First-principles data

- Sc<sub>2</sub>Se<sub>3</sub> in C2/c, T = 300 K: r2SCAN lattice thermal conductivity along the a axis 3.7 W/mK, LTC along the b-axis 3.6 W/mK, lattice thermal conductivity along the c axis 4.4 W/mK
- β-Sr2SiO4 in P21/c, at 300 K: r2SCAN lattice thermal conductivity along the a axis 1.6 W/mK, LTC along the b-axis 2.3 W/mK, lattice thermal conductivity along the c axis 1.6 W/mK
- AgIrTeO<sub>6</sub> in P-31c, T = 300 K: r2SCAN lattice thermal conductivity along the a axis 8.3 W/mK, LTC along the b-axis 8.3 W/mK, lattice thermal conductivity along the c axis 1.6 W/mK
- K3HoSi2O7 in P63/mcm, #193, calculated at 300 K: r2SCAN lattice thermal conductivity along the a axis 1.4 W/mK, LTC along the b-axis 1.4 W/mK, lattice thermal conductivity along the c axis 1.6 W/mK
- GeSi2Se6 in C2/c, at 600 K: r²SCAN+rVV10 lattice thermal conductivity along the a axis 1.1 W/mK, LTC along the b-axis 0.85 W/mK, lattice thermal conductivity along the c axis 0.86 W/mK
- Cr<sub>2</sub>S<sub>3</sub> in P2<sub>1</sub>/m, T = 300 K: r2SCAN lattice thermal conductivity along the a axis 8.6 W/mK, LTC along the b-axis 20 W/mK, lattice thermal conductivity along the c axis 8.4 W/mK [experiment: Cr2S3 (phase not stated): thermal conductivity 2.43 W/(m K)]
- Mg2CoH5 in P4/nmm, at 300 K: r2SCAN lattice thermal conductivity along the a axis 9.4 W/mK, LTC along the b-axis 9.4 W/mK, lattice thermal conductivity along the c axis 7.9 W/mK
- TiAt2 in P-3m1, at 300 K: r²SCAN+rVV10 lattice thermal conductivity along the a axis 4.1 W/mK, LTC along the b-axis 4.1 W/mK, lattice thermal conductivity along the c axis 0.76 W/mK